Computed values

H-decorated V_O near the interface of SiO2 on relaxed (unstrained) Si0.5Ge0.5(001), 0.0 Å from interface 1 on the amorphous SiO2 side
functional: r2SCAN
remark: one site in one model; shallow levels aren't counted
equilibrium charge state with EF = E_VBM of Si0.5Ge0.5: 1 e
q (EF at Si0.5Ge0.5 CBM): -1 e